Q: What does RPBE give for HfNbB4 (Pmmm) (remark: doubtful: it includes the strain energy of another functional's geometry)?
A: The mixing enthalpy with respect to P6/mmm HfB2 and P6/mmm NbB2 is 4.62 meV per atom.